According to r2SCAN+rVV10, OH/4H-SiC(0001) (one adsorbate on each top Si) after OH → Cl substitution at 3.1 nm⁻² (0.98 nm² slab cell) (remark: on the hexagonally stacked one of this polytype's two terraces; the starting surface has a lower form) has an average Bader charge on added Cl atoms coordinated to 1 Si of -0.77 e and a mean Cl-Si bond length for added Cl bonded to 1 Si of 2.076 angstrom. At the PBEsol on r2SCAN geometries level, the (10-10) IDB* in cadmium(II) sulfide [No. 186] (εzz = +3% (z ∥ plane normal), enthalpy at the corresponding fixed σzz) (remark: not checked against measurements) shows a fault energy per unit area of 79.1 mJ/m². According to r2SCAN, dizirconium silicide [No. 140] (remark: not checked against measurements) has a Zr s contribution to the projected density of states at the Fermi level of 5 %, a percentage Zr p character of the projected density of states at the Fermi level of 4 %, a Zr d-state weight in the summed PDOS at EF of 81 %, a Si s contribution to the projected density of states at the Fermi level of 1 %, a percentage Si p character of the projected density of states at the Fermi level of 7 % and a Si d-state weight in the summed PDOS at EF of 1 %. According to rev-vdW-DF2//r2SCAN+rVV10, the reaction 1/2 Cl2(g) → Cl(surface) on Cl-covered W(110) at a coverage of 10.6 Cl atoms/nm², starting from the clean surface (0.85 nm² slab cell) (remark: r2SCAN+rVV10 missed its lab check) has an average reaction energy from zero to this coverage of -2.42 eV and a mean energy of reaction for raising the coverage from 7.1 per nm² to this value of -1.89 eV. At the LAK on r2SCAN geometries level, an O atom (bonded to 1 Ga and 3 Zn; 3.73 Å from the defect) at an O vacancy (charge +2; the missing O was bonded to 1 Ga and 3 Zn; nearest metals Zn at 2.1 Å, Ga at 2.3 Å, Zn at 2.5 Å, Zn at 2.6 Å and Zn at 3.1 Å) in amorphous In-Ga-Zn oxide (In:Ga:Zn = 1:3:6) (remark: such values missed their lab check; a learned potential made the glass; includes a lasting rearrangement of the glass) shows a ¹⁷O quadrupole coupling constant (C_Q) of 4.64 MHz. According to r2SCAN ΔSCF on r2SCAN+rVV10 geometries, an N atom (bonded to H, C and N) of intact adsorbed benzotriazole on clean RuAl(110) surface (adsorbate coverage of 1.00 per nm²) (remark: not checked against measurements) has a core-level N 1s binding-energy shift (relative to N bonded to H, C and N in gaseous benzotriazole, after adding the adsorbate-free surface's work function) of -2.01 eV, an initial-state part of the N 1s shift (relative to N bonded to H, C and N in gaseous benzotriazole, after adding the adsorbate-free surface's work function) of 0.91 eV and a final-state (screening) part of the N 1s shift (relative to N bonded to H, C and N in gaseous benzotriazole, after adding the adsorbate-free surface's work function) of -2.92 eV. According to rev-vdW-DF2 with HSE06 band edges, an O-on-N substitution (ON) in h-boron nitride (Δμi = 0 for all elements, relative to the elemental phases) (remark: not checked against measurements) has a formation energy for EF in the middle of the band gap of -0.31 eV and a q minimizing the formation energy E_f(q) at EF = Eg/2 above the VBM of 1 e. According to PBE0-D3(BJ)//ωB97X-D3(BJ), cleavage of the MoCl3–Br bond in gas-phase MoCl3Br (remark: not checked against measurements) has a BDE(0 K) of 2.85 eV.